DFT results

adsorbate-free GaP(110), reaction H2S(g) → SH* + H* (dissociative adsorption; SH goes to the Ga atom and H to the P atom) at two bonded surface atoms (bare Ga and bare P), 1.25 nm² cell | r2SCAN+rVV10 | TS bond length of the new S-Ga bond: 2.38 angstrom | TS bond length of the new H-P bond: 1.65 angstrom | saddle-point distance R(S···H) of the bond broken in the reaction: 1.80 angstrom | lower limit on ν$_i$ of the TS imaginary mode: 890 cm^-1